At the isotropic Eliashberg theory in r²SCAN level, Ti3Nb2C3N2 (space group P63mc) shows a superconducting temperature by isotropic Eliashberg theory of 4.9 K. At the r²SCAN+rVV10 level, a (110)-oriented orthorhombic ordered Hg0.25Zn0.75Se surface (space group No. 31) shows a surface energy of 0.43 J/m². According to Eliashberg theory (on r²SCAN's linear response, with PBEsol's spin-orbit correction), tetragonal TaNb2Sn (space group No. 131) (spin-orbit: if heavy) has a superconducting temperature by isotropic Eliashberg theory in r2SCAN, with any correction for spin-orbit coupling of 13.3 K, a superconducting temperature by anisotropic Eliashberg theory in r2SCAN, with any correction for spin-orbit coupling of 14.4 K, an electron-phonon coupling λ of 1.28, a logarithmic mean energy of the phonons that couple of 12.7 meV, a Sommerfeld coefficient γ in r2SCAN, with any correction for spin-orbit coupling of 24.20 mJ/(mol K²) and a London penetration depth without defects in r2SCAN, with any correction for spin-orbit coupling of 91 nm. At the HSE06 hybrid DFT level, Tl4CdNb2O8 (space group C2) shows a calculated least direct gap of 3.72 eV, a calculated band gap with spin-orbit coupling of 3.55 eV, a density of 6.20 g/cm³ and an energy above competing phases of 45 meV/atom. At the HSE06 hybrid DFT level, monoclinic KNaAl2Sb8 (space group No. 6) shows a calculated least direct gap of 0.48 eV. According to vdW-DF3-opt2, Ba3Al2C3 (space group P-62m) has an energy of formation of 0.24 eV per atom. According to r2SCAN meta-GGA, monoclinic MnFeB6 (space group No. 8) has a shear modulus of 193 GPa and a Young's modulus of 464 GPa. At the r²SCAN+rVV10 level, rhombohedral MgSb2Te2Se2 (space group No. 166) shows a net moment of 0.00 μB per atom. According to DFT (PBEsol), cubic NaSnS2 (space group No. 227) has a calculated band gap of 0.00 eV. According to r²SCAN+rVV10, a (001)-oriented tetragonal Bi5O5ICl4 surface (space group No. 130) has a surface energy of 0.11 J/m². At the r²SCAN+rVV10 level, monoclinic nitrosonium hexafluorophosphate (space group No. 4) shows an energy of formation of -2.14 eV per atom. According to r2SCAN meta-GGA, a (331)-oriented cubic In9O8 surface (space group No. 225) has a work function of 4.32 eV.